Calculated properties

N-decorated O vacancy near the interface of amorphous HfO2 on amorphous In3GaZn2O8, 0.5 Å into the amorphous In3GaZn2O8 from interface 1
functional: r²SCAN
remark: one site in one model; not checked against measurements
Eb(N) at constant q = +1 (vs. free N atom, Eb > 0 means bound): 3.57 eV
Eb(N) at constant q = 0 (vs. free N atom, Eb > 0 means bound): 3.73 eV

single Tl impurity in carbon-doped silicon oxide (SiCOH) with 25% CH2 bridging, charge +1, Fermi level at mid-gap, mean over cells' lowest sites
functional: HSE06 on r2SCAN geometries
remark: not checked against measurements; the glass is a bond-switching model
solution energy relative to a free thallium atom: -1.40 eV

rutile stannic oxide in P42/mnm, No. 136, substitutional hydrogen impurity at the oxygen site, charge +1, no free-carrier scattering, 1e20 defects/cm³, averaged over directions
functional: r2SCAN + T-matrix and Boltzmann transport
remark: this method missed its lab check on dopants that give free carriers; the defect's scattering is probably a little low; rough, as a distortion around the defect is nearly unstable
κ_lat at 300 K with boundary scattering (L = 20 nm): 10.4 W/(m·K)
κ_lat at 300 K with boundary scattering (L = 100 nm): 17.5 W/(m·K)
κ_lat at 300 K with boundary scattering (L = 1000 nm): 24.6 W/(m·K)

Be-substituted polar orthorhombic Hf0.5Zr0.5O2 with Be on 3.12% of cation sites and 1.56% of the O sites vacant to compensate it, (111) film at 0% biaxial strain, one quasi-random Zr16Hf15BeO63 cell, single domain, axis 1 the long one and 3 along the polarization as counted from fluorite
functional: LDA
remark: not checked against measurements
clamped-film piezoelectric coefficient d33,f along the film normal: -1.28 pm/V

gallium(III) phosphide in F-43m, No. 216, substitutional C on the Ga sublattice at an anti-phase boundary on (110), after sliding sideways from the ideal structure, charge +1
functional: r2SCAN (VASP)
remark: not checked against measurements; the reference site may not be converged
ΔE_seg (site adjacent to the fault plane, nearest position, negative = segregation favored): -0.863 eV

a-In–Ga–Zn–O with cation ratio In:Ga:Zn = 2:1:1, O atom (bonded to 3 In and 1 Ga; 2.75 Å from the defect) at an O vacancy (charge 0; the missing O was bonded to 2 In, 1 Ga and 1 Zn; nearest metals Ga at 1.7 Å, In at 2.0 Å, In at 2.2 Å, Zn at 2.2 Å and Zn at 3.1 Å)
functional: r²SCAN
remark: not checked against measurements; a learned potential made the glass; it may ionize in a larger cell; with the core hole its sign may differ
initial-state chemical shift of the O 1s binding energy from its mean in the defect-free film: 0.57 eV
ΔEB(O 1s, initial state) with respect to the same site in the defect-free cell: 0.17 eV

HF-mediated Ge–Si bond scission in the SiGe model cluster GeH(SiH3)(OH)-SiH3 in water, 3 further explicit waters, etchant at 1 mol/L, associative path
functional: ωB97M-V/SMD//B3LYP-D4
remark: this method missed its lab check; the change with temperature is unreliable; ωB97M-V's barriers for Ge and SiGe are far above those from measured etch rates
Gibbs free energy of activation ΔG‡ at 80 °C for the greatest climb from the reactants or any previously reached minimum: 165.9 kJ/mol
log10 of the per-bond transition state theory rate in s⁻¹ at 80 °C in 1 M etchant: -11.7

SiO2(101) (α-cristobalite, single SiOH: 4.9 nm⁻²), O atom (in C12H15HfO; bonded to H and Hf; accepting 2 H bonds from O) of the adsorbed product of the step O-Hf(MeCp)2(OMe)* + H2O + H2O → O-Hf(MeCp)2(OH)* + MeOH + H2O (earlier: Hf(MeCp)2Me(OMe) binds at O-H and loses Me as CH4), coverage 0.61 per nm²
functional: HSE06 ΔSCF on r2SCAN+rVV10 geometries
remark: its lab check passed, but had no case like this; the product may have lower forms
EB(O 1s) (adsorbate-free surface E_vac = 0, calibrated to one experimental line): 537.42 eV
oxygen 1s core-electron binding energy shift (ΔCEBE) from the same level in the substrate: -0.54 eV